Calculated properties

FePt3Pd12 in P4/mmm / EAM (force field) (remark: without LO-TO splitting) / top optical phonon 220 cm-1
Ti7FeN2 in Fm-3m / hybrid DFT (HSE06) (remark: not the ground state; doubtful) / energy of formation -0.80 eV/atom
CsMnBr3 in P6_3/mmc, hexagonal, +2% biaxial strain parallel to (0001) / DFT (r2SCAN) (remark: not the ground state; doubtful) / hole mass (harmonic mean over directions) 1.334 m_e
VTiNbS6 in R3, rhombohedral, constrained to the VHfNbS6 lattice / PBEsol+DMFT / largest lasting moment of a d shell in the paramagnet 1.333 μB / largest instantaneous moment of a d shell 2.089 μB / mass enhancement of the quasiparticles 2.115
SrAg4Zn in P-6m2, hexagonal, +3% biaxial strain parallel to (0001) / SevenNet-0 (machine-learned potential) / volume 22.7 Å³/atom
IrCo3 in Imm2, orthorhombic / hybrid DFT (HSE06) / density of states within about 0.2 eV of the Fermi level 0.361 states/eV per atom / spin polarisation near the Fermi level -21.33 % / largest spin moment on one atom 2.089 μB
W3TaSe8 in P-6m2, hexagonal / r²SCAN+rVV10 (remark: doubtful: it includes the strain energy of another functional's geometry) / energy of formation -0.67 eV/atom
WMoN2 in R-3m, rhombohedral / MACE-MPA-0 (machine-learned potential) / energy of formation 0.01 eV/atom
Mg4Nb2S9 in P6_3/m, hexagonal / hybrid DFT (HSE06) / energy of formation -1.19 eV/atom
Pt5Co2Sn in I4/mmm, tetragonal / MS-B86bl / net moment 0.57 μB/atom
MgPd5Cu2 in I4/mmm, tetragonal / DFT (r2SCAN) / bulk modulus 156 GPa
Ca4RhAl3 in Pmm2 / DFT (r2SCAN) / volume 26.8 Å³/atom
CoPtNi3Al5 in I4/mmm, tetragonal / DFT (PBEsol) / density of states within about 0.4 eV of the Fermi level 0.521 states/eV per atom / spin polarisation near the Fermi level -1.82 % / largest spin moment on one atom 0.108 μB / energy relative to the P4mm order with 18% unlike pairs 5.953 meV/atom
Ba4Bi2S in I4/mmm, tetragonal, under 4.5 GPa pressure / r²SCAN+D4 / calculated band gap 0.69 eV
Ta2NbRu3 in P4/mmm, tetragonal, under 10 GPa pressure / DFT (r2SCAN) / volume 15.3 Å³/atom
CuAs2O6 in P-1, -1.6% uniaxial strain along [010] / vdW-DF / largest spin moment on one atom 0.559 μB
In2AlTeSe2 in Cm, -3% biaxial strain in the (001) plane, other dimensions held / HSE06+D3 / calculated band gap 1.92 eV
Ga5As2P3 in I-4m2 / DFT (PBEsol) / volume 21.1 Å³/atom
Mo3Cd in Pm-3n, cubic / hybrid DFT (HSE06) / energy of formation 0.43 eV/atom
MoIrRu3Ni3 in P-4m2, tetragonal / DFT (r2SCAN) / energy of formation 0.06 eV/atom
CuNCO in Cm, monoclinic, +3.6% [010] uniaxial strain, lateral dimensions fixed / r²SCANh / calculated smallest direct gap 3.765 eV
Ag2CoSiTe4 in I-42m / MACE-MPA-0 (machine-learned potential) / elastic constant C44 16.94 GPa / Poisson's ratio (Hill average) 0.350 / longitudinal speed of sound in a polycrystal 3.173 km/s / transverse speed of sound in a polycrystal 1.522 km/s / elastic Debye temperature 165.8 K
Ca3ScNP2 in Immm, orthorhombic / r²SCAN+rVV10 / hole mass (harmonic mean over directions) 0.265 m_e
HgInGa4Se8 in P-42m / DFT (r2SCAN) / volume 26.7 Å³/atom